First-principles data

- MgZn2O3 (Immm, orthorhombic): DFT-r2SCAN mean atomic volume 10.5 Å³ per atom
- Cu2S (P43212): DFT-r2SCAN calculated band-gap energy 0.90 eV; vs experiment: Cu2S (P21/c): band gap 1.2 eV (p-type)